{"compound": "gaseous Ni(dmae)2", "system": "name: bis(2-dimethylaminoethoxo)nickel", "method": "ωB97M-V without VV10//ωB97X-D3(BJ)", "remark": "not checked against measurements", "static isotropic electronic polarizability α_iso [Å³]": 21.9}
{"compound": "gaseous Co(CF3)(CO)4", "system": "name: tetracarbonyl(trifluoromethyl)cobalt", "method": "ωB97M-V without VV10//ωB97X-D3(BJ)", "remark": "not checked against measurements", "static isotropic electronic polarizability α_iso [Å³]": 14.9}
{"compound": "gaseous SbCl3(thf)", "system": "name: trichloro(tetrahydrofuran)antimony", "method": "ωB97M-V without VV10//ωB97X-D3(BJ)", "remark": "not checked against measurements", "static isotropic electronic polarizability α_iso [Å³]": 20.2}
{"compound": "gaseous CrO2Et2", "system": "name: diethyldioxochromium", "method": "ωB97M-V without VV10//ωB97X-D3(BJ)", "remark": "not checked against measurements", "static isotropic electronic polarizability α_iso [Å³]": 14.4}
{"compound": "gaseous Cr(CO)4(NH3)", "system": "name: amminetetracarbonylchromium", "method": "ωB97M-V without VV10//ωB97X-D3(BJ)", "remark": "not checked against measurements", "static isotropic electronic polarizability α_iso [Å³]": 16.1}
{"compound": "gaseous W(CO)5(py)", "system": "name: pentacarbonyl(pyridine)tungsten", "method": "ωB97M-V without VV10//ωB97X-D3(BJ)", "remark": "not checked against measurements", "static isotropic electronic polarizability α_iso [Å³]": 29.3}
{"compound": "gaseous RhCp(vtms)(CO)", "system": "name: carbonyl(cyclopentadienyl)(vinyltrimethylsilane)rhodium", "method": "ωB97M-V without VV10//ωB97X-D3(BJ)", "remark": "not checked against measurements", "static isotropic electronic polarizability α_iso [Å³]": 27.8}
{"compound": "gaseous GaH2(hmds)", "system": "name: (bis(trimethylsilyl)amido)dihydridogallium", "method": "ωB97M-V without VV10//ωB97X-D3(BJ)", "remark": "not checked against measurements", "static isotropic electronic polarizability α_iso [Å³]": 23.5}